Simulation summary

r²SCAN gives an O atom (bonded to 2 In and 1 Ga; to 3 In and 1 Ga without the defect; 3.72 Å from the defect) at an O vacancy holding two H (charge +2; as one H on metal and a hydroxyl; the missing O was bonded to 1 In, 1 Ga and 2 Zn; nearest metals Ga at 1.8 Å, Zn at 2.1 Å, In at 2.3 Å, Zn at 2.5 Å and Zn at 3.3 Å) in amorphous InGaZnO4 quenched at 270 K/ps (remark: not checked against measurements; a learned potential made the glass; without the cell's charged background, about 0.2 eV higher per unit of positive charge; with the core hole its sign may differ) an initial-state O 1s binding-energy shift (relative to its element's mean in the defect-free film) of 0.12 eV and an initial-state O 1s binding-energy shift (relative to the same atom without the defect) of 0.12 eV.
r²SCAN predicts that an O atom (neighbours In at 2.13 Å (which has 5 O), Ga at 2.16 Å (5 O), In at 2.22 Å (5 O), In at 2.27 Å (5 O)) in amorphous In-Ga-Zn oxide (In:Ga:Zn = 3:1:1) (defect-free, quenched sample 2) (remark: not checked against measurements; a learned potential made the glass) has an initial-state O 1s binding-energy shift (relative to its element's mean in the defect-free film) of 0.23 eV.
r²SCAN predicts that an O atom (bonded to 2 In and 2 Zn; 2.89 Å from the defect) at an O vacancy (charge 0; the missing O was bonded to 1 In and 3 Zn; nearest metals Zn at 1.4 Å, Zn at 1.8 Å, Zn at 1.9 Å, In at 2.3 Å and Zn at 3.0 Å) in amorphous oxide of In and Zn in the atomic ratio 1:1 (remark: not checked against measurements; a learned potential made the glass; with the core hole its sign may differ) has an initial-state O 1s binding-energy shift (relative to its element's mean in the defect-free film) of 0.08 eV and an initial-state O 1s binding-energy shift (relative to the same atom without the defect) of 0.11 eV.
r²SCAN gives an O atom (bonded to 1 Ga and 2 Zn; 3.25 Å from the defect) at an O vacancy holding two H (charge +2; as one H on metal and a hydroxyl; the missing O was bonded to 2 In and 2 Zn; nearest metals Zn at 1.8 Å, In at 2.1 Å, In at 2.4 Å, Zn at 3.0 Å and Ga at 3.4 Å) in amorphous indium gallium zinc oxide with an atomic ratio of In:Ga:Zn = 1:1:2 (remark: not checked against measurements; a learned potential made the glass; without the cell's charged background, about 0.2 eV higher per unit of positive charge; with the core hole its sign may differ) an initial-state O 1s binding-energy shift (relative to its element's mean in the defect-free film) of 0.30 eV and an initial-state O 1s binding-energy shift (relative to the same atom without the defect) of 0.32 eV.